* IrRuBaGe$_{2}$ in I-4m2: r2SCAN (remark: metallic, and in good metals electrons carry most of the heat) electronic thermal conductivity by Wiedemann Franz at 300 K 30 W/(m K), bulk over shear modulus 1.41, longitudinal sound speed 4.00 km/s, transverse sound speed 2.42 km/s, mean sound speed 2.67 km/s, Debye temperature 288 K, minimum lattice thermal conductivity 0.65 W/(m K)
* Y6ScS8 in Fm-3m: r2SCAN (remark: metallic, and in good metals electrons carry most of the heat) electronic thermal conductivity by Wiedemann Franz at 300 K 24 W/(m K), bulk over shear modulus 1.62, longitudinal sound speed 6.17 km/s, transverse sound speed 3.59 km/s, mean sound speed 3.98 km/s, Debye temperature 423 K, minimum lattice thermal conductivity 0.94 W/(m K)
* Zr3Rh4 in R-3: r2SCAN (remark: metallic, and in good metals electrons carry most of the heat) electronic thermal conductivity by Wiedemann Franz at 300 K 5.4 W/(m K), bulk over shear modulus 8.03, longitudinal sound speed 4.69 km/s, transverse sound speed 1.53 km/s, mean sound speed 1.75 km/s, Debye temperature 202 K, minimum lattice thermal conductivity 0.65 W/(m K)
* BaSrCuGe in R3m: r2SCAN+rVV10 (remark: metallic, and in good metals electrons carry most of the heat) electronic thermal conductivity by Wiedemann Franz at 300 K (r2SCAN) 13 W/(m K), bulk over shear modulus 2.33, longitudinal sound speed 2.72 km/s, transverse sound speed 1.42 km/s, mean sound speed 1.59 km/s, Debye temperature 145 K, minimum lattice thermal conductivity 0.29 W/(m K)
* SrMgPtGe2 in I-4m2: r2SCAN (remark: metallic, and in good metals electrons carry most of the heat) electronic thermal conductivity by Wiedemann Franz at 300 K 38 W/(m K), bulk over shear modulus 1.64, longitudinal sound speed 4.42 km/s, transverse sound speed 2.57 km/s, mean sound speed 2.85 km/s, Debye temperature 310 K, minimum lattice thermal conductivity 0.71 W/(m K)
* Zr2AuAl3 in R-3m: r2SCAN (remark: metallic, and in good metals electrons carry most of the heat) electronic thermal conductivity by Wiedemann Franz at 300 K 16 W/(m K), bulk over shear modulus 1.49, longitudinal sound speed 5.93 km/s, transverse sound speed 3.53 km/s, mean sound speed 3.91 km/s, Debye temperature 447 K, minimum lattice thermal conductivity 1.1 W/(m K)
* Sc$_{3}$SiC in Pm-3m: r2SCAN (remark: metallic, and in good metals electrons carry most of the heat) electronic thermal conductivity by Wiedemann Franz at 300 K (PBEsol) 27 W/(m K), bulk over shear modulus 1.21, longitudinal sound speed 8.43 km/s, transverse sound speed 5.29 km/s, mean sound speed 5.82 km/s, Debye temperature 671 K, minimum lattice thermal conductivity 1.6 W/(m K)
* Zr5Sn3O in P63/mcm: r2SCAN (remark: metallic, and in good metals electrons carry most of the heat) electronic thermal conductivity by Wiedemann Franz at 300 K 10 W/(m K), bulk over shear modulus 1.93, longitudinal sound speed 5.32 km/s, transverse sound speed 2.95 km/s, mean sound speed 3.28 km/s, Debye temperature 362 K, minimum lattice thermal conductivity 0.85 W/(m K)